Simulation summary

IrAl3 [P6_3/mmc, #194], interstitial iridium by r2SCAN (remark: not checked against measurements; a lower path may exist; may depend on the cell's size; may not be converged with the cell's size; the crystal distorts easily, so it may depend on the cell) → migration volume (in the basal plane) -4.4 Å³, Vineyard attempt frequency (in the basal plane) 200 THz, magnitude of the saddle's imaginary frequency (in the basal plane) 1.7 THz
the reaction SiO* → O* + Si* on Si-terminated NiSi2(111) by r²SCAN+rVV10//rev-vdW-DF2 (remark: not checked against measurements) → reaction energy (each species adsorbed separately) 1.23 eV
titanium trialuminide [I4/mmm, #139], O bound to the Ti vacancy, oxygen with 3 Al and 1 Ti in its coordination shell by r2SCAN (remark: rough, from a coarse k-mesh) → relaxation volume 1.1 Å³
amorphous multicomponent oxide with In, Ga and Zn cations in a mole ratio of 2:1:1, Zn atom (neighbours O at 1.89, 1.96, 2.03 and 2.20 Å; nearest metal Zn at 2.76 Å), sample 4, generated by quenching, no defect introduced by LAK ΔSCF on r²SCAN geometries (remark: not checked against measurements; a learned potential made the glass) → core-level Zn 2p binding-energy shift (relative to its element's mean in the defect-free film) 0.11 eV
amorphous Ta2O5 layer between (001)-oriented TiN electrodes with an added O coverage of 5.2 nm⁻², interface #1 by HSE06 (remark: one small model of the interface; this method failed its lab check on electron barriers) → hole barrier from the Fermi level to the oxide's VBM 3.43 eV
fourth transition state in the aqueous cleavage of the Si-N bond of Si(NH2)3-NHSiH3 (a cluster model of silicon nitride) by water, 3 further explicit waters, in pure water, associative path; at this point: Si-N breaks by ωB97M-V/SMD//B3LYP-D4 → Si-N Wiberg bond order (bond to the leaving group) 0.17, intrinsic atomic orbital charge on the central Si 1.74 e, intrinsic atomic orbital charge on the leaving N -0.98 e
first transition state in the aqueous cleavage of the Si-H bond of Si(OSiH3)2(SiH3)-H (a cluster model of silicon's native oxide) by HF, 3 further explicit waters, etchant at 1 mol/L, associative path; at this point: Si-F forms and 2 H transfers by B3LYP-D4/C-PCM → Si-H distance (bond to the leaving group) 1.480 Å, magnitude of the imaginary frequency 494 cm-1, Si-F distance (forming bond) 1.960 Å, angle between the forming bond and the bond to the leaving group 84 degrees
cleavage of hydrogen from surface-bound CH3NCH2, with CH3NCH and H both staying adsorbed, on C54-TiSi2(111) terminated by silicon by optB88-vdW//rev-vdW-DF2 (remark: not checked against measurements) → reaction energy (each species adsorbed separately) 0.16 eV